Computed values

CsCl-type LiAu [Pm-3m] (+1.2% shear strain between [001] and [110]) was studied in GGA-PBEsol, where its density of states within about 0.2 eV of the Fermi energy equals 0.245 states/eV per atom, its average v<sub>F</sub> equals 11.11 10⁵ m/s, its elastic strain energy equals 0.331 meV atom⁻¹ and its shearing stress equals 0.606 GPa.